First-principles data

Crystal & Space group & Method & Result \\
\hline
Bi$_{4}$SeS$_{5}$ & P2$_{1}$/m, monoclinic & vdW-DF-cx & V/N 25.0 A^3/atom \\
ZrVC$_{2}$ & C2/m, monoclinic & DFT-r2SCAN & lattice parameter a 10.42 Å; b-axis lattice constant 3.152 Å; lattice parameter c 5.440 Å; ρ 6.269 g/cm³; average nearest-neighbor distance 2.180 Å; cell angle beta (conventional cell) 99.69 degrees \\